Computed values

[GGA-PBE] Ni2Pt2GeSi3 (Pm): average distance between Pt and its 10 nearest neighbours = 2.630 Å, average distance between Ni and its 10 nearest neighbours = 2.621 Å